HSE06 run on monoclinic hafnium oxide [P2_1/c, No. 14], La-for-Hf substitution, charge 0, spin 1/2, about C1 symmetry, nucleus: Hf with 7 O at 2.03 to 2.22 Å, 3.12 Å from the atom with the most spin (remark: the isotropic part lacks core polarization) finished: principal component of A(¹⁷⁷Hf) with the smallest absolute value = -6.93 MHz, intermediate-magnitude principal value of the ¹⁷⁷Hf hyperfine tensor = -7.05 MHz, ¹⁷⁷Hf A-tensor eigenvalue of largest magnitude = -7.94 MHz